Calculated properties

monoclinic Zn$_{2}$In$_{2}$As$_{2}$SeS (No. 6), shear strain of +3.38% between the [100] and [010] directions by DFT (r2SCAN) => ⟨d$_{NN}$⟩ 2.479 Å, shortest Zn–neighbor distance in the first coordination shell 2.420 Å, largest Zn–ligand distance in the first coordination shell 2.584 Å
tetragonal Be$_{4}$ZnTe$_{5}$ (No. 119) by DFT (PBEsol) (remark: without LO-TO splitting) => highest optical phonon frequency at Γ 524 cm^-1
rhombohedral Na$_{2}$Hg$_{2}$CaBi$_{2}$ (No. 166), +2% (0001) biaxial strain, out-of-plane dimension fixed by DFT (r2SCAN) => calculated band gap 0.0 eV
Ba2Bi2O7 (C2/m) by PET-MAD-S 1.6 (machine-learned potential) => atomic volume 22 A^3/atom